First-principles data

compound	space group	case	theory	remark	result
TiVW2	Cmmm	-	HSE06	-	min. optical phonon freq. at Γ (imag. as negative) 82.28 cm-1
RbKZn2Sb2	P-3m1	-	PET-OMat-S (machine-learned potential)	-	average volume per atom 33.6 Å3/atom
V2Al3	C2/m	-	r2SCAN	-	min. optical phonon freq. at Γ (imag. as negative) 200.3 cm-1
MgCd2ZnSTe3	Amm2	-	HSE06	-	calculated band gap 1.21 eV
YPd5Te	P4/mmm	-	r2SCAN	-	lattice parameter a 4.179 Å; density ρ 9.692 g/cm3; average nearest-neighbor distance 2.739 Å
La3SnO	Pm-3m	-	PET-OMAD-S (machine-learned potential)	without LO-TO splitting	highest phonon wavenumber at q = 0 (without LO–TO splitting) 301 cm-1
PbZnS2	Pmn21	-	GLLB-SC	-	directionally averaged hole effective mass (harmonic mean) 0.389 m0
V3Pd4	P6/mmm	-	vdW-DF-cx	-	ΔEf -0.18 eV per atom
In5NP4	R3m	+1.5% [0001] uniaxial strain	SevenNet-0 (machine-learned potential)	-	average volume per atom 24.2 Å3/atom
MgHgTe2	I-42d	-	DD-RSH-CAM	-	calculated direct gap Eg,dir 1.736 eV
Hf2SnNbSe8	P3m1	-	MACE-MPA-0 (machine-learned potential)	doubtful: it includes the strain energy of another functional's geometry	ΔEf -0.93 eV per atom
BaIn2S2Se2	Cccm	-	PET-OMAD-S (machine-learned potential)	-	modulus of rigidity (Hill average) 15.26 GPa; Young's modulus E in the Hill approximation 38.92 GPa; Poisson's ratio from the Hill-averaged bulk and shear moduli 0.275; isotropic aggregate VP 3.204 km s⁻¹; polycrystalline shear wave velocity 1.785 km s⁻¹; Debye temperature (elastic) 192.2 K